Computed values

* orthorhombic Ba₂Y(CO₃)₂F₃ [Pbcn], La-on-Ba substitution (La_Ba): r²SCAN with HSE06 band edges transition level above valence band (+1/-1) 5.61 eV, transition level below conduction band (+1/-1) 1.76 eV, transition level above valence band (-1/-3) 6.31 eV, transition level below conduction band (-1/-3) 1.05 eV
* triclinic C₃₆H₃₀N₄ [P1̄]: r²SCAN+rVV10 shifted to the HSE06 gap direct absorption at 589 nm 29 per μm
* Bi3AsSe3 [P21/m]: r²SCAN + SOC (remark: The undoped crystal's own electrons and holes change the coefficient by 10 μV/K or more up to 10¹⁹ per cm³ at 300 K, up to 10²⁰ at 600 K and up to 10²⁰ at 900 K, and the second set's often at heavier doping and lower temperature too. Those values, of which some even have their sign reversed, hang on the gap, and on giving electrons and holes the same relaxation time. r2SCAN usually makes a gap too narrow. HSE06 gives these bands a gap of 0.04 eV) undoped Seebeck coefficient (best conducting, 600 K) -6 μV/K, undoped Seebeck coefficient (best conducting, 900 K) -46 μV/K
* zircon LuVO₄, hole transport: HSE06 + SOC highest power factor over relaxation time (300 K) 13 ×10¹⁰ W/(m K² s), highest power factor over relaxation time (600 K) 33 ×10¹⁰ W/(m K² s), highest power factor over relaxation time (900 K) 47 ×10¹⁰ W/(m K² s)
* Cs2OsO2F4 [I4/mmm], 189Os Mössbauer spectrum: r²SCAN isomer shift against a source of ¹⁸⁹Ir (Os) -0.26 mm/s, quadrupole coupling (Os) -33.47 mm/s, field gradient Vzz (Os) -47.0 ×10²¹ V/m², field gradient's asymmetry (Os) 0.00
* rhombohedral Cd₅Te₄S [R3m], hole transport: HSE06 + SOC highest power factor over relaxation time (with a coefficient of at least 100 microvolt per K, 300 K) 2.4 ×10¹⁰ W/(m K² s), highest power factor over relaxation time (with a coefficient of at least 100 microvolt per K, 600 K) 7.5 ×10¹⁰ W/(m K² s), highest power factor over relaxation time (with a coefficient of at least 100 microvolt per K, 900 K) 18 ×10¹⁰ W/(m K² s)
* PbS(100) grown on cubic ZnS(110): r²SCAN+rVV10 with HSE06 band edges (remark: this method missed its lab check) conduction offset (film less substrate) -1.40 eV
* orthorhombic Sr₂RhO₃ [Immm]: r²SCAN shifted to the HSE06 gap refractive index at 589 nm 1.99
* Mg3Pd2Au2 [C2/m]: r²SCAN field gradient Vzz (Au) 12.7 ×10²¹ V/m², field gradient's asymmetry (Au) 0.50
* triclinic KMn(PO₄)₂ [P1̄]: r²SCAN + SOC magnetic anisotropy constant 0.024 MJ/m³, magnetic anisotropy energy 0.023 meV per magnetic atom
* triclinic KCr₄VSe₈ [P1̄]: r²SCAN nearest neighbours (Cr–Se) 2.49 Å, nearest neighbours (V–Se) 2.52 Å, nearest neighbours (K–Se) 3.46 Å
* cubic double perovskite Sr₂AlTaO₆, T = 600 K: r²SCAN frequency below which heat is carried in 100 nm grains (50%) 169 cm-1, frequency below which heat is carried in 100 nm grains (90%) 402 cm-1
* monoclinic KLaGeS₄ [P2₁]: r²SCAN+rVV10 and r²SCAN electron polaron mass 2.9 m_e, hole polaron mass 2.4 m_e
* Be0.5Mn0.5Se [F-43m], random alloy: HSE theoretical band gap 3.05 eV
* Co2Pt9Cu [P4/mmm]: r²SCAN + SOC magnetic anisotropy constant 0.19 MJ/m³, magnetic anisotropy energy 0.10 meV per magnetic atom
* rhombohedral RbTmO₂ [R3̄m], Tm self-interstitial (Tmᵢ), at the defect's most favorable μ limit: r²SCAN with HSE06 band edges (remark: further charges may be stable) formation energy with Fermi level at valence band top (charge +3) -2.74 eV, formation energy with Fermi level at valence band top (charge +2) 1.42 eV
* tetragonal LaRhAuSn₂ [P4/nmm], Au-197 Mossbauer data: r²SCAN quadrupole splitting (Au) -1.12 mm/s, field gradient Vzz (Au) -10.6 ×10²¹ V/m², field gradient's asymmetry (Au) 0.00
* monoclinic AgSnO(AsO₄) [C2/c], O vacancy (V_O), on the 8f position with (x, y, z) = (0.1, 0.21, 0.62): DD-RSH-CAM (remark: further charges may be stable) transition level above valence band (+2/0) 1.73 eV, transition level below conduction band (+2/0) 2.24 eV
* hexagonal SrAg₃Au₂ [P6/mmm], Au-197 Mossbauer data: r²SCAN quadrupole splitting (Au) -2.43 mm/s, field gradient Vzz (Au) -22.9 ×10²¹ V/m², field gradient's asymmetry (Au) 0.00
* monoclinic CoNi₂ [C2/m]: r²SCAN + SOC bound on the energy product 282 kJ/m³
* Te(101̄0) grown on Bi₂O₃(010): r²SCAN+rVV10 with HSE06 band edges (remark: this method missed its lab check) conduction offset (film less substrate) -0.95 eV
* monolayer ZnPS₃ stacked on monolayer PbI₂: r²SCAN+rVV10 with HSE06 band edges (remark: this method failed a lab check: barrier for holes) hole barrier from the lower sheet into the upper -0.001 eV
* bilayer Ruddlesden–Popper La₃Ni₂O₇ [Cmcm]: r²SCAN cohesive energy 6.19 eV/atom
* I41md NbAs(001) on Pnma SrGd2O4(001): r²SCAN+rVV10 (remark: this method failed a lab check: work of separation) work of separation 0.93 J/m²